At the RPBE//r2SCAN+rVV10 level, H2O adsorbed on a full inhibitor layer of butanethiol (bound by BuSH → C4H9S* + ½ H2; 5.6 per nm²) on bare TiN(100) surface (1.78 nm² supercell) (remark: r2SCAN+rVV10 missed its lab check on layers' densities and losses; includes a rearrangement of the surface) shows an E_ads of the molecule (negative = bound) of 0.30 eV.
According to optB88-vdW//r2SCAN+rVV10, Hf(NO3)4 adsorbed on a full inhibitor layer of butanethiol (bound by BuSH → C4H9S* + ½ H2; 5.7 per nm²), less one molecule per cell, on bare Ru(0001) (1.57 nm² cell) (remark: not checked against measurements; the adsorbed precursor is ionized, so this holds only at about one per cell) has an E_ads of the molecule (negative = bound) of -1.31 eV.
According to HSE06-D3(BJ)//r2SCAN+rVV10, 1,2,4-triazole adsorbed on a-SiO2 with an OH site density of 4.1 sites/nm² (1.45 nm² supercell) (remark: not checked against measurements; one patch of a glass that a learned potential made; the slab has a lower form) has an E_ads of the molecule (negative = bound) of -1.24 eV.
At the ωB97M-V//r2SCAN+rVV10 level, Mo(CO)6 adsorbed on a full inhibitor layer of butanoic acid (bound by nPrCOOH + OH* → C4H7O2* + H2O; 4.5 per nm²) on a-Al2O3 with an OH site density of 7.2 sites/nm² (1.11 nm² supercell) (remark: not checked against measurements; one patch of a glass that a learned potential made; the slab has a lower form) shows an E_ads of the molecule (negative = bound) of -0.54 eV.
At the optB88-vdW//r2SCAN+rVV10 level, MoO2Br2 adsorbed on a full inhibitor layer of acetic acid (bound by AcOH → C2H3O* + O* + ½ H2; 3.9 per nm²), less one molecule per cell, on bare Mo(110) (1.54 nm² cell) (remark: not checked against measurements) shows an E_ads of the molecule (negative = bound) of -2.80 eV.
At the optB88-vdW//r2SCAN+rVV10 level, Mo(CO)6 adsorbed on NH2/NH-terminated amorphous Si3N4 (4.3 NH2/nm², 4.3 NH/nm²) (1.16 nm² supercell) (remark: not checked against measurements; one patch of a glass that a learned potential made; the slab has a lower form) shows an E_ads of the molecule (negative = bound) of -0.62 eV.
According to r2SCAN+rVV10, tetrakis(dimethylamido)hafnium adsorbed on a full inhibitor layer of butyl(dimethylamino)dimethylsilane (bound by SiMe2(nBu)(NMe2) → SiC8H20N* + ½ H2; 1.3 per nm²), less one molecule per cell, on bare Cu(111) (1.48 nm² cell) (remark: not checked against measurements) has an E_ads of the molecule (negative = bound) of -1.49 eV.
According to r2SCAN+rVV10, bis(ethylbenzene)molybdenum adsorbed on a full inhibitor layer of (dimethylamino)trimethylsilane (bound by SiMe3(NMe2) → SiC5H14N* + ½ H2; 2.0 per nm²), less one molecule per cell, on bare W(110) (1.48 nm² cell) (remark: not checked against measurements; a structure isn't fully relaxed) has an E_ads of the molecule (negative = bound) of -2.43 eV.